Calculated properties

Task: estimate the PBE0-D3(BJ)/SMD//B3LYP-D4 result for aqueous-phase acidic hydrolysis of the silicon–nitrogen bond by H$_3$O⁺ in silicon nitride modeled as the Si(NH$_2$)$_3$-NH$_2$ cluster (associative pathway, 6 additional explicit waters, etchant concentration 1 mol/L) (remark: this method missed its lab check).
Answer: free energy of the product complex with respect to the isolated reactants at 25 °C -145.4 kJ/mol

Task: estimate the ωB97M-V/SMD//B3LYP-D4 result for the first transition state in the aqueous cleavage of the Sn-N bond of SnF3-NHSn(OH)3 (a cluster model of the oxidised surface of a nitride of Sn) by HF2⁻ (3 further explicit waters, etchant at 1 mol/L, a path on which the metal first binds the new group; at this point: Sn-F forms and H transfer).
Answer: Wiberg bond index (WBI) for the Sn-N bond to the departing group 0.58, IAO charge on the central Sn atom 2.06 e, partial charge on the leaving nitrogen from intrinsic atomic orbital analysis -0.95 e and Wiberg bond order (WBO) of the forming tin–fluorine bond 0.05

Q: What does r²SCAN ΔSCF on r²SCAN+rVV10 geometries give for an O atom (bonded to H and C, and to 2 Mo of the surface) of intact adsorbed tBuOH on adsorbate-free Mo(110) (coverage 0.89 × 10¹⁴ cm⁻²) (remark: its lab check passed, but had no case like this)?
A: The O 1s core-level binding energy relative to E$_F$ (calibrated against one experimental peak) is 533.41 eV.

Q: What does r²SCAN-D4//ωB97X-D3(BJ) give for the complex of Ta(C$_2$H$_5$)(CH$_3$)$_2$Cl$_2$ with Zn(C$_2$H$_5$)(CH$_3$) formed when Ta(CH$_3$)$_3$Cl$_2$ and Zn(C$_2$H$_5$)$_2$ exchange ligands in the gas phase (S = 0) (remark: not checked against measurements)?
A: The enthalpy minus the summed enthalpies of the isolated reactants, all at 298 K is -29.4 kJ/mol.

Q: What does r2SCAN give for a regular Si-O bond near the interface of SiO2 on relaxed Si0.25Ge0.75(001) (0.4 Å into the Si0.25Ge0.75 from interface 1, total charge 0, reaction: Si-O + H2 → Si-H + H-O) (remark: one path at one site in one model; not checked against measurements)?
A: The E$_{IS}$ − E(site⁰) − E(H$_2$, gas) is 0.11 eV and the TS energy referenced to the separated reactants, neutral site and gas-phase H$_2$ is 2.32 eV.

Task: estimate the transition-state theory with Eckart tunneling on ωB97M-V//ωB97X-D3(BJ) result for the gas-phase protolysis MoO2(acac)2 + N2H4 → MoO2(NH2NH)(acac) + Hacac (Hacac: acetylacetone (enol), acac: acetylacetonate) (remark: this method missed its lab check on rates).
Answer: high-pressure-limit log₁₀(reaction efficiency per collision) at 100 °C -7.6, high-pressure-limit log₁₀(reaction efficiency per collision) at 200 °C -7.2, high-pressure-limit log₁₀(reaction efficiency per collision) at 300 °C -6.9 and high-pressure-limit log₁₀(reaction efficiency per collision) at 400 °C -6.7

Q: What does r2SCAN give for the (B$_{Al}$ + N$_{i}$) complex in wurtzite AlN (#186) (charge -1, Cs symmetry, atom: the defect's B, with 4 N as neighbours)?
A: The largest wavenumber from the one-atom partial Hessian (rest of the lattice frozen) is 916 1/cm, the single-atom vibrational frequency along the axis of intermediate stiffness with all other atoms frozen is 640 1/cm and the ν̃_E (softest axis, all other atoms fixed) is 547 1/cm.

Q: What does B3LYP-D4/C-PCM give for the fifth transition state in the aqueous cleavage of the Si-O bond of Si(NH2)2(OH)-OSiH3 (a cluster model of silicon oxynitride) by HF with HCl (3 further explicit waters, etchant at 1 mol/L, its parts already together, associative path; at this point: H transfer)?
A: The Si–O distance to the leaving group is 1.747 Å and the abs(ν$_{imag}$) is 208 1/cm.

Q: What does HSE06 ΔSCF on r²SCAN+rVV10 geometries give for a C atom (in C4H11NSi; bonded to 3 H and N) of the adsorbed product of the step O-SiMe2(NMe2)* + H → O-SiMe2(NMeCH2)* + H2 (earlier: SiMe2(NMe2)2 binds at O-H and loses NMe2 as HNMe2) on α-cristobalite SiO2(101) with 4.9 single silanols per nm² (coverage 0.61 per nm²) (remark: not checked against measurements; the product may have lower forms)?
A: The C 1s core-level binding energy minus that of C bonded to 3 H and one N in SiMe2(NMe2)2(g) is 0.23 eV.

Task: estimate the transition-state theory on ωB97M-V//r²SCAN+rVV10 result for the ligand transfer F* + SiHCl(CH3)2 → Cl* + SiHF(CH3)2, which hands Cl to a top Ga atom (originally bonded to 3 N and 3 F) on GaN(0001) at θ(F) = 0.75 ML with respect to top-layer Ga (in-plane supercell area: 1.40 nm2) (remark: r2SCAN+rVV10 missed its lab check on barriers; a barrierless path may exist; a higher saddle may lie on the way; the polar slab has an unscreened field; the products lie above the transition state).
Answer: lg(k/s⁻¹) at 150 °C, reactant already adsorbed 7.4, lg(k/s⁻¹) at 250 °C, reactant already adsorbed 8.3 and lg(k/s⁻¹) at 350 °C, reactant already adsorbed 8.9

Task: estimate the ωB97M-V//r²SCAN+rVV10 result for the ligand transfer F* + BCl3 → Cl* + BFCl2, which hands Cl to a top Ga atom (originally bonded to 5 F) on five-coordinate site of GaF$_3$(01$\bar{1}$2) (in-plane supercell area: 2.01 nm2) (remark: not checked against measurements; the ligand ends on another atom).
Answer: reaction energy from the deepest bound state found to the separated products 1.19 eV

Q: What does HSE06 on r²SCAN geometries give for the recoil ejection of GaCl from the surface of rearranged form of amorphous InGaZnO4 with OH, then modified (added HCl: 1.7 per nm²) (kick along the outward normal to the group GaCl as a whole, which has 3 Ga-O bonds to the surface and whose Ga lies 1.71 Å below the highest atom, 1.16 nm² cell at 0 K) (remark: not checked against measurements; a learned potential made the glass)?
A: The ΔE for removal of neutral GaCl to infinity (all atoms frozen) is 8.64 eV.

Q: What does r²SCAN on HSE06 geometries give for the (F$_{O}$ + V$_{O}$) complex in theta-Al$_2$O$_3$ (charge 0, spin 1/2, on the O site with 3 Al at a mean 1.83 Å and the O site with 3 Al at a mean 1.79 Å, about C1 symmetry, nucleus: Al with 3 O at 1.78 to 1.84 Å and 1 Al at 2.46 Å, 2.46 Å from the atom with the most spin) (remark: the isotropic part lacks core polarization)?
A: The isotropic component of the aluminum-27 hyperfine interaction is 261 MHz and the ²⁷Al anisotropic hyperfine constant b (A∥ = a + 2b) is 20.1 MHz.

Q: What does HSE06 give for the (C$_{O}$ + Sn$_{In}$) complex in cubic In$_2$O$_3$ (charge 0, spin 1/2, on the In site with 6 O at a mean 2.18 Å, about C1 symmetry, nucleus: Sn with 5 O at 2.09 to 2.16 Å and 1 C at 2.12 Å, part of the defect, 2.12 Å from the atom with the most spin)?
A: The ∫(ρ↑ − ρ↓) dV over the atom's Voronoi cell is -0.001 electrons, the s contribution to the site's PAW-sphere spin magnetisation is -0.011 electrons, the p contribution to the site's PAW-sphere spin magnetisation is -0.004 electrons, the N$_d$↑ − N$_d$↓ in the atom's PAW sphere is 0.005 electrons and the f-electron spin density integrated over the atomic PAW sphere is 0.004 electrons.

Task: estimate the HISS result for an N vacancy near the interface of a Si$_3$N$_4$ layer on the polar faces of Al$_{0.25}$Ga$_{0.75}$N (1.4 Å into the Al0.25Ga0.75N from interface 1, the metal face, (0001), of Al0.25Ga0.75N against Si3N4, at a site bonded to 4 Ga, Fermi level at the VBM of Al0.25Ga0.75N, against N2 molecules) (remark: one site in one model; not checked against measurements).
Answer: E$_{form}$(q = +3) -1.60 eV, E$_{form}$(q = +2) -0.42 eV, E$_{form}$(q = +1) 0.57 eV, E$_{form}$(q = 0) 4.38 eV and E$_{form}$(q = -1) 8.40 eV

Task: estimate the r²SCAN+rVV10 result for a surface O atom (bonded to Ti, and to Ti of the adsorbate; 0.4 Å above the adsorbate-free surface's top heavy atom) beside the adsorbed product of the step O-TiBr3* + H2O → O-TiBr2(OH)* + HBr (earlier: TiBr4 binds at O-H and loses Br as HBr) on surface-hydroxylated anatase TiO$_2$(001) (4.7 OH_t/nm²) (coverage 0.78 × 10¹⁴ cm⁻²) (remark: the real surface's full reconstruction is left out; the product may have lower forms).
Answer: r(O-Ti) 1.85 Å and interatomic distance of the O-Ti bond (substrate to adsorbate) 1.80 Å

Q: What does r²SCAN on r²SCAN+rVV10 geometries give for a C atom (bonded to H and 2 C, and to Al and Ru of the surface; one of 2 alike) of intact adsorbed (benzene)(1,3-cyclohexadiene)ruthenium on clean RuAl(110) (coverage 1.00 × 10¹⁴ cm⁻²) (remark: partly dissociated, with a bond stretched by over 18%; at best metastable, as a reacted form is lower)?
A: The ground-state q$_{Bader}$(C) is -0.36 e, the net Bader charge of the core-ionized carbon atom, core-hole charge included is -1.21 e and the Bader electron gain ΔN of the adsorbate in response to core ionization (overestimates the transferred charge) is 0.86.

Q: What does HSE06 on r²SCAN geometries give for an O atom (bonded to 2 In and 1 Zn at 1.96 to 2.05 Å) in amorphous In-Ga-Zn oxide (In:Ga:Zn = 4:1:1) (defect-free, quenched sample 5) (remark: such values missed their lab check; a learned potential made the glass)?
A: The C_Q (e²qQ/h) of ¹⁷O is 4.92 MHz.

Task: estimate the HSE06 result for V_Ga close to the coherent Al$_{0.5}$Ga$_{0.5}$N/GaN(0001) heterointerface, Al$_{0.5}$Ga$_{0.5}$N strained to GaN (GaN side of interface 1, the Ga-face (0001) of GaN facing Al$_{0.5}$Ga$_{0.5}$N, 1.0 Å in, 4 N neighbours) (remark: one site in one model; this method missed its lab check).
Answer: (0/-1) charge transition level above the VBM of GaN 1.37 eV, trap depth below the GaN conduction band edge, 0/-1 transition 1.84 eV, (0/-1) charge transition level above the VBM of Al$_{0.5}$Ga$_{0.5}$N 1.74 eV, trap depth below the Al$_{0.5}$Ga$_{0.5}$N conduction band edge, 0/-1 transition 2.41 eV, (-1/-2) charge transition level above the VBM of GaN 1.81 eV and trap depth below the GaN conduction band edge, -1/-2 transition 1.40 eV

Task: estimate the r2SCAN result for W migration by the vacancy mechanism in Ti2AlC (P63/mmc) (starting from W on Al's site and a vacancy of Al, whose lowest pair has W moved to Ti's site).
Answer: QTAIM charge of W in the ground-state configuration 0.07 e, magnetic moment of the tungsten atom in the minimum-energy configuration 0.03 μ_B, ΔV$_{rel}$ (ground state) -1.9 Å^3 and d$_{min}$(W-C) in the lowest-energy configuration 2.10 Å

Q: What does r²SCAN on r²SCAN+rVV10 geometries give for an F atom (in F4S, which has no bond to the surface; bonded to S; one of 2 alike) of reacted SF6 (split into F4S (with no bond to the surface) and 2 × F (on Ti)) on TiN(111) with a complete NH monolayer at the would-be N positions (coverage 1.08 × 10¹⁴ cm⁻²) (remark: an idealized termination; other products may be lower; a charge-transfer final state, so the main line may lie higher)?
A: The net Bader charge of the core-ionized fluorine atom, core-hole charge included is 0.00 e and the Bader electron gain ΔN of the adsorbate in response to core ionization (overestimates the transferred charge) is 0.83.

Q: What does r²SCAN on r²SCAN+rVV10 geometries give for a surface Hf atom (bonded to 5 O and N, and to Cl of the adsorbate; 1.2 Å below the adsorbate-free surface's top heavy atom) beside reacted HCl (split into Cl (on Hf) and H (on O)) on monoclinic HfO$_2$(001) after amination, with bridge-bonded NH$_2$ at 3.8 nm⁻² and bridge-bonded OH at 3.8 nm⁻² (coverage 0.95 × 10¹⁴ cm⁻²) (remark: the surface is metastable, as it has a lower form; other products may be lower)?
A: The ground-state q$_{Bader}$(Hf) is 2.61 e and the net Bader charge of the core-ionized hafnium atom, core-hole charge included is 2.72 e.

Task: estimate the r²SCAN on HSE06 geometries result for the point defect Cr$_{Hf}$ in HfZrO$_4$ (#7) (polar orthorhombic phase, Hf and Zr in alternate (001) planes, charge +1, spin 1/2, about C1 symmetry, nucleus: O with 1 Cr at 1.94 Å, 2 Zr at 2.17 to 2.30 Å and 1 Hf at 2.41 Å, 1.94 Å from the atom with the most spin) (remark: may be spin-contaminated).
Answer: ¹⁷O C$_Q$ -3.42 MHz and ∫(ρ↑ − ρ↓) dV over the atom's Voronoi cell 0.001 electrons

Q: What does BEEF-vdW on rev-vdW-DF2 geometries give for an ordered monolayer of the carboxylic acid C5H10O2 (R-COOH → RCOO* + ½ H2, R = butyl) on bare CoSi2(111), ending in a Si-Co-Si trilayer (5.47 molecules/nm², 2 per cell) (remark: not checked against measurements; includes a rearrangement of the surface)?
A: The reaction energy per molecule relative to the uncoated surface and gas-phase molecules (negative = favorable) is -0.52 eV.